formula  case  theory  remark  result
low-density amorphous InGaZnO<sub>4</sub> (4.75 g/cm³)  In atom (neighbours O at 2.12, 2.15, 2.19 and 2.21 Å; H at 1.80 Å; nearest metal Ga at 3.31 Å; 1.8 Å from the defect) at an O vacancy holding one H (charge +1; as H on metal; the missing O was bonded to 1 In and 2 Ga; nearest metals In at 2.0 Å, Ga at 2.7 Å, Ga at 2.9 Å, Zn at 3.2 Å and Zn at 3.3 Å)  r2SCAN  such values missed their lab check, which had only other elements; a learned potential made the glass; includes a lasting rearrangement of the glass  quadrupole coupling C_Q of ¹¹⁵In 289 MHz; field-gradient asymmetry η 0.83
amorphous In-Ga-Zn-O (In:Ga:Zn = 1:2:1)  In atom (bonded to 6 O; 3.76 Å from the defect) at an O vacancy holding one H (charge +1; as H on metal; the missing O was bonded to 3 Ga; nearest metals Ga at 1.9 Å, Ga at 2.3 Å, Ga at 2.3 Å, Zn at 2.5 Å and Ga at 3.4 Å)  HSE06 on r²SCAN geometries  such values missed their lab check, which had only other elements; a learned potential made the glass  quadrupole coupling C_Q of ¹¹⁵In 211 MHz
amorphous In-Ga-Zn-O (In:Ga:Zn = 10:1:1)  In atom (bonded to 6 O at 2.12 to 2.41 Å), melt-quench model no. 3, without defects  HSE06 on r²SCAN geometries  such values missed their lab check, which had only other elements; a learned potential made the glass  quadrupole coupling C_Q of ¹¹⁵In -240 MHz
am-In<sub>2</sub>O<sub>3</sub>  In atom (bonded to 6 O at 2.12 to 2.34 Å), melt-quench model no. 3, without defects  HSE06 on r²SCAN geometries  such values missed their lab check, which had only other elements; a learned potential made the glass  quadrupole coupling C_Q of ¹¹⁵In 198 MHz
amorphous In-Ga-Zn-O (In:Ga:Zn = 1:1:2)  In atom (bonded to 5 O at 2.05 to 2.20 Å), melt-quench model no. 1, without defects  r²SCAN with semicore states  such values missed their lab check, which had only other elements; a learned potential made the glass  quadrupole coupling C_Q of ¹¹⁵In 110 MHz
non-crystalline In-Ga oxide of metal composition In:Ga = 1:1  In atom (bonded to 5 O; 2.86 Å from the defect) at interstitial H (charge +1; as a hydroxyl; nearest metals Ga at 2.4 Å, In at 2.7 Å, Ga at 2.8 Å, In at 2.9 Å and In at 3.1 Å)  LAK on r²SCAN geometries  such values missed their lab check, which had only other elements; a learned potential made the glass; includes a lasting rearrangement of the glass  quadrupole coupling C_Q of ¹¹⁵In 306 MHz
non-crystalline In-Zn oxide of metal composition In:Zn = 1:2  In atom (bonded to 5 O; 3.06 Å from the defect) at interstitial H (charge -1; as H on metal; nearest metals In at 1.9 Å, In at 1.9 Å, In at 3.1 Å, Zn at 3.1 Å and Zn at 3.2 Å)  r2SCAN  such values missed their lab check, which had only other elements; a learned potential made the glass; usually not the lowest form at this charge  quadrupole coupling C_Q of ¹¹⁵In -290 MHz; field-gradient asymmetry η 0.56
amorphous In-Ga-Zn-O (In:Ga:Zn = 4:2:3)  In atom (neighbours O at 2.03, 2.16, 2.28, 2.34 and 2.38 Å; H at 1.87 Å; nearest metal In at 3.17 Å; 1.87 Å from the defect) at interstitial H (charge -1; as H on metal; nearest metals In at 1.9 Å, In at 1.9 Å, Ga at 2.8 Å, Ga at 2.9 Å and In at 3.2 Å)  HSE06 on r²SCAN geometries  such values missed their lab check, which had only other elements; a learned potential made the glass; usually not the lowest form at this charge; the sign means little, as η is near 1  quadrupole coupling C_Q of ¹¹⁵In -207 MHz; field-gradient asymmetry η 0.88
non-crystalline In-Ga oxide of metal composition In:Ga = 3:1  In atom (bonded to 5 O at 2.08 to 2.22 Å), melt-quench model no. 2, without defects  HSE06 on r²SCAN geometries  such values missed their lab check, which had only other elements; a learned potential made the glass  quadrupole coupling C_Q of ¹¹⁵In 153 MHz
amorphous In-Ga-Zn-O (In:Ga:Zn = 4:1:1)  In atom (bonded to 6 O at 2.09 to 2.48 Å), melt-quench model no. 3, without defects  r²SCAN with semicore states  such values missed their lab check, which had only other elements; a learned potential made the glass  quadrupole coupling C_Q of ¹¹⁵In 300 MHz
amorphous In-Ga-Zn-O (In:Ga:Zn = 2:1:3)  In atom (with a share of the trapped electrons; neighbours O at 2.09, 2.14, 2.26 and 2.62 Å; nearest metal Ga at 2.63 Å; 2.09 Å from the defect) at an O vacancy holding one H (charge -1; as H on metal; the missing O was bonded to 2 In, 1 Ga and 1 Zn; nearest metals In at 2.1 Å, Zn at 2.1 Å, Ga at 2.1 Å, In at 2.2 Å and Zn at 3.3 Å)  r2SCAN  such values missed their lab check, which had only other elements; a learned potential made the glass; metals trap two of the electrons, and in HSE06 such forms are almost never as stable as charge +1; includes a lasting rearrangement of the glass; the sign means little, as η is near 1  quadrupole coupling C_Q of ¹¹⁵In -318 MHz; field-gradient asymmetry η 0.95
amorphous In-Ga-Zn-O (In:Ga:Zn = 3:1:2)  In atom (bonded to 5 O; to 6 O without the defect; 2.48 Å from the defect) at an O vacancy holding one H (charge +1; as H on metal; the missing O was bonded to 2 In and 2 Zn; nearest metals Zn at 1.8 Å, In at 2.1 Å, In at 2.5 Å, Zn at 2.6 Å and In at 3.1 Å)  r2SCAN  such values missed their lab check, which had only other elements; a learned potential made the glass; the sign means little, as η is near 1  quadrupole coupling C_Q of ¹¹⁵In -217 MHz; field-gradient asymmetry η 0.96
amorphous In-Ga-Zn-O (In:Ga:Zn = 2:1:1)  In atom (bonded to 6 O; 3.68 Å from the defect) at interstitial H (charge +1; as a hydroxyl; nearest metals Zn at 2.5 Å, In at 2.5 Å, In at 2.6 Å, Ga at 2.7 Å and In at 3.1 Å)  HSE06 on r²SCAN geometries  such values missed their lab check, which had only other elements; a learned potential made the glass  quadrupole coupling C_Q of ¹¹⁵In 310 MHz
amorphous In-Ga-Zn-O (In:Ga:Zn = 5:1:6)  In atom (bonded to 7 O; 3.93 Å from the defect) at an O vacancy (charge +2; the missing O was bonded to 1 In and 3 Zn; nearest metals Zn at 2.0 Å, In at 2.3 Å, Zn at 2.4 Å, Zn at 2.5 Å and In at 3.6 Å)  r2SCAN  such values missed their lab check, which had only other elements; a learned potential made the glass  quadrupole coupling C_Q of ¹¹⁵In 213 MHz; field-gradient asymmetry η 0.36
amorphous In-Ga-Zn-O (In:Ga:Zn = 2:1:2)  In atom (bonded to 5 O and 1 H; to 6 O without the defect; 2.16 Å from the defect) at an O vacancy holding one H (charge +1; as H on metal; the missing O was bonded to 2 In, 1 Ga and 1 Zn; nearest metals Zn at 1.9 Å, In at 2.2 Å, Ga at 2.4 Å, In at 2.6 Å and Zn at 3.1 Å)  r2SCAN  such values missed their lab check, which had only other elements; a learned potential made the glass  quadrupole coupling C_Q of ¹¹⁵In 217 MHz; field-gradient asymmetry η 0.73
amorphous In-Ga-Zn oxide (In:Ga:Zn = 5:1:3)  In atom (bonded to 5 O; to 6 O without the defect; 3.92 Å from the defect) at interstitial H (charge -1; as a hydroxyl; nearest metals Zn at 2.4 Å, In at 2.5 Å, In at 2.6 Å, In at 2.9 Å and In at 3.1 Å)  r2SCAN  such values missed their lab check, which had only other elements; a learned potential made the glass; it may ionize in a larger cell; metals trap two of the electrons, and in HSE06 such forms are almost never as stable as charge +1; includes a lasting rearrangement of the glass  quadrupole coupling C_Q of ¹¹⁵In 169 MHz; field-gradient asymmetry η 0.65